Computed values

TASK predicts that K2FCl (R-3m) has a CBM effective mass of 0.55 m_0.